Simulation summary

PBEsol run on ordered In0.6Ga0.4P0.4Sb0.6(11-20) (space group #160), 4.3 Å slab finished: calculated minimum direct band gap = 1.469 eV
r2SCAN run on LaAu3Al3, thin (100)-oriented layer, thickness ≈ 9 Å, indices referred to the ordered cell, Tl substituted for the outermost Al finished: calculated energy band gap = 0.00 eV
r²SCAN+rVV10 run on Rb2RhF6 (space group #164), neutral Li interstitial defect (Li_{i}), 27-site supercell finished: net spin magnetic moment per cell = 2 μ_B, largest local spin magnetic moment μ_spin = 0.637 μ_B
r2SCAN run on MnIr3 (space group #139), neutral N interstitial defect (N_{i}), Ir-rich case, periodic cell with 32 atoms finished: defect formation enthalpy ΔHf = 2.66 eV